DFT results

- amorphous InGaZnO4 cooled from the melt at 3 K/ps, Ga atom (bonded to 4 O at 1.80 to 1.91 Å), melt-quench model no. 1, without defects: LAK on r2SCAN geometries (remark: such values missed their lab check; a learned potential made the glass) quadrupole coupling C_Q of ⁷¹Ga 24.5 MHz